Q: What does HSE06 on r2SCAN geometries give for a Ga atom (neighbours O at 1.79, 1.84, 1.87 and 1.87 Å; nearest metal Ga at 2.75 Å; 2.57 Å from the defect) at interstitial H (charge 0; as unbonded H; nearest metals Ga at 2.6 Å, Ga at 2.9 Å, Ga at 2.9 Å, Ga at 2.9 Å and Ga at 3.0 Å) in am-Ga2O3 (remark: a learned potential made the glass; the structure isn't a minimum in HSE06; this method's Ga and In couplings were 30 to 70% too small in two measured radicals; the isotropic part lacks core polarization; this form is never the stable one in HSE06)?
A: The ⁶⁹Ga isotropic hyperfine coupling constant is -38.6 MHz, the ⁶⁹Ga principal hyperfine coupling (smallest in magnitude) is -36.3 MHz, the principal ⁶⁹Ga hyperfine coupling constant of intermediate magnitude is -39.4 MHz and the ⁶⁹Ga hyperfine principal value (largest in magnitude) is -40.2 MHz.

Task: estimate the r2SCAN+rVV10 result for HfBr4* on diamond(100)-2×1 with singly H-terminated dimer atoms (coverage 0.99 per nm², intact) (remark: not checked against measurements).
Answer: ΔE_ads (negative means binding) -0.45 eV

Q: What does rev-vdW-DF2 give for a single Ta adatom on bare θ-TaN(0001), ending in Ta (remark: the same calculation in r2SCAN+rVV10 missed its lab check on barriers)?
A: The E_d (hopping, easiest direction) is 0.198 eV.

Q: What does r²SCAN give for LiCu2Si [Fm-3m] (remark: not checked against measurements)?
A: The ρ₀λ product (constant mean free path approximation) is 9.13 ×10⁻¹⁶ Ω m².

Task: estimate the PBEsol result for tetragonal (P42/nmc) HfO2 with Ce on 12.5% of the cation sites, the dopants occupying adjacent cation planes in turn, normal to the b axis of the polar phase (stress-free, Hf28Ce4O64 cell).
Answer: minimum pseudocubic lattice parameter 5.092 Å, intermediate-length cell edge in the pseudocubic setting 5.099 Å and longest pseudocubic lattice constant 5.195 Å

Q: What does r2SCAN + defect scattering theory give for a tungsten-on-aluminum substitution (W_Al) in copper dialuminide [I4/mcm] (remark: not checked against measurements)?
A: The Tr(Δρ_0)/(3c) (c → 0) is 17.8 μΩ cm per at.%, the a-axis residual resistivity per atomic percent in the dilute limit is 19.1 μΩ cm per at.% and the c-axis residual resistivity per atomic percent in the dilute limit is 15.4 μΩ cm per at.%.

Task: estimate the r²SCAN result for an extra K atom in borophosphosilicate glass with three B and two P to 14 Si (charge +1, mean over cells' lowest sites) (remark: the glass is a bond-switching model).
Answer: Q_B(K) 0.91 e and total magnetic moment 0 Bohr magnetons

Task: estimate the RPBE result for interstitial S solute at the asymmetric 52.2° Σ75 (3 -4 0)/(2 -11 10) boundary in fcc Cu (site ranked 3 of 62 from the most stable by a learned potential, 1.04 solute atoms per nm²) (remark: not checked against measurements).
Answer: solute segregation energy with respect to the most stable solute site in bulk Cu (negative for attraction) -0.90 eV